DFT results

Pd15Te4 (P213), no spin | r2SCAN | volume: 16.6 Å³ per atom